- W8CoNiSi2 [P422]: PBEsol density of electronic states g(E) within roughly 0.4 eV on either side of the Fermi level 0.559 states/eV per atom
- Ni7Si4 [P-6m2], +1% biaxial strain in the (0001) plane: LDA density of electronic states g(E) within roughly 0.4 eV on either side of the Fermi level 0.476 states/eV per atom, E_strain 3.516 meV per atom, average in-plane stress (tensile positive) 5.007 GPa
- TaMoS4 [C2/m], +3% uniaxial strain along [010], other dimensions held: optB88-vdW (remark: doubtful) density of electronic states g(E) within roughly 0.4 eV on either side of the Fermi level 0.420 states/eV per atom
- Y2CoGa8 [P4/mmm], +1.6% biaxial strain in the (110) plane: LDA density of electronic states g(E) within roughly 0.4 eV on either side of the Fermi level 0.340 states/eV per atom, E_strain 5.113 meV per atom, average in-plane stress (tensile positive) 3.026 GPa
- YBi2 [Cmce], +5.4% shear strain between [001] and [100]: rSCAN density of electronic states g(E) within roughly 0.4 eV on either side of the Fermi level 0.394 states/eV per atom
- VZrN2Cl [F222]: r2SCAN (remark: doubtful) density of electronic states g(E) within roughly 0.4 eV on either side of the Fermi level 0.398 states/eV per atom
- TiNbCrN3 [P3m1]: PBEsol density of electronic states g(E) within roughly 0.4 eV on either side of the Fermi level 0.447 states/eV per atom, spin polarisation in the vicinity of the Fermi level 1.37 %, maximum site-projected spin moment 2.199 Bohr magnetons
- MnFe2Ni9 [P4/mmm], +2.25% biaxial strain in the (001) plane: PBEsol density of electronic states g(E) within roughly 0.4 eV on either side of the Fermi level 0.858 states/eV per atom, spin polarisation in the vicinity of the Fermi level -36.12 %, maximum site-projected spin moment 3.271 Bohr magnetons, E_strain 8.369 meV per atom, average in-plane stress (tensile positive) 5.356 GPa
- ZrTa8AlC6 [P-6m2], +0.8% biaxial strain in the (0001) plane: PBEsol density of electronic states g(E) within roughly 0.4 eV on either side of the Fermi level 0.398 states/eV per atom, E_strain 2.683 meV per atom, average in-plane stress (tensile positive) 4.074 GPa
- ReAl6 [Cmcm]: TPSS density of electronic states g(E) within roughly 0.4 eV on either side of the Fermi level 0.247 states/eV per atom
- W3ZrSe8 [P-6m2]: PBE+D3(BJ) density of electronic states g(E) within roughly 0.4 eV on either side of the Fermi level 0.192 states/eV per atom
- ordered Si1.5Ge0.5C [P3m1], at 1 GPa: LDA density of electronic states g(E) within roughly 0.4 eV on either side of the Fermi level 0.243 states/eV per atom
- manganese aluminium boride MAB phase, no spin: r2SCAN density of electronic states g(E) within roughly 0.4 eV on either side of the Fermi level 0.465 states/eV per atom
- Sb3AlB2P6 [P31m]: PW91 density of electronic states g(E) within roughly 0.4 eV on either side of the Fermi level 0.218 states/eV per atom
- KFe2S6 [Fd-3m], at 8 GPa: LAK (remark: not the ground state) density of electronic states g(E) within roughly 0.4 eV on either side of the Fermi level 0.584 states/eV per atom, spin polarisation in the vicinity of the Fermi level -43.83 %, maximum site-projected spin moment 2.239 Bohr magnetons
- W2MoReTe8 [Pm], +1.6% biaxial strain in the (001) plane, other dimensions held: PBE density of electronic states g(E) within roughly 0.4 eV on either side of the Fermi level 0.402 states/eV per atom
- Co4GeSi3 [P21], +2.4% uniaxial strain along [010]: PBEsol density of electronic states g(E) within roughly 0.4 eV on either side of the Fermi level 0.558 states/eV per atom, E_strain 4.167 meV per atom, axial stress under uniaxial loading (tensile positive) 4.991 GPa
- Hf3Co4Ni2Si6 [F222], +1% biaxial strain in the (001) plane, other dimensions held: PBE density of electronic states g(E) within roughly 0.4 eV on either side of the Fermi level 0.642 states/eV per atom
- tantalum disulphide [P63mc]: PBE+D3(BJ) (remark: doubtful) density of electronic states g(E) within roughly 0.4 eV on either side of the Fermi level 0.619 states/eV per atom
- CsFe2SiAs [I4mm], spins alternating (110) planes: optB88-vdW density of electronic states g(E) within roughly 0.4 eV on either side of the Fermi level 1.011 states/eV per atom, maximum site-projected spin moment 0.681 Bohr magnetons
- Sc2Fe17C3 [R-3m], +1.2% uniaxial strain along [0001]: PBEsol density of electronic states g(E) within roughly 0.4 eV on either side of the Fermi level 1.048 states/eV per atom, spin polarisation in the vicinity of the Fermi level -6.78 %, maximum site-projected spin moment 2.337 Bohr magnetons, E_strain 1.351 meV per atom, axial stress under uniaxial loading (tensile positive) 3.227 GPa
- ordered WReS0.5Se3.5 [Pm]: r2SCAN+rVV10 density of electronic states g(E) within roughly 0.4 eV on either side of the Fermi level 0.364 states/eV per atom
- AuNiSe2 [Amm2], at 6 GPa: PBE (remark: doubtful: it relaxed to a cell whose proportions differ from the given one's by over 8%) density of electronic states g(E) within roughly 0.4 eV on either side of the Fermi level 0.717 states/eV per atom
- ordered Cu2Sb0.25As0.75 [Amm2], +1% biaxial strain in the (010) plane: PBE density of electronic states g(E) within roughly 0.4 eV on either side of the Fermi level 0.334 states/eV per atom, E_strain 1.354 meV per atom, average in-plane stress (tensile positive) 1.406 GPa